Simulation summary

At the r2SCAN meta-GGA level, La2MgTiO6 (space group R-3) shows a density of 6.10 g/cm^3, a decomposition energy (negative if stable) of 6 meV/atom and an atomization energy per atom of 6.69 eV/atom.